Compound & Symmetry & Case & Theory & Remark & Result \\
\hline
TiPd6In & P4/mmm & Nb substituting for Ti, 1 in 4 & HSE & - & mean density of states in a window of roughly ±0.4 eV centred on E_F 0.178 states/eV per atom \\
tetragonal intermetallic TaWMo(100) surface & I4mm & 12.7 Å film & HSE & - & electron work function 4.2 eV \\
Pd3Au3Cu2 & Immm & (100) surface, 3.9 Å film & PET-MAD-S 1.6 (machine-learned potential) & - & E_surf 1.5 J m⁻² \\
trigonal rubidium calcium vanadium chloride RbCaVCl6 & P312 & - & LAK & doubtful: the run may have ended in a false, metastable or unconverged electronic or spin state & theoretical largest E_g near the Fermi energy 2.460 eV; theoretical HOMO-LUMO energy gap ΔE_HL 0.000 eV \\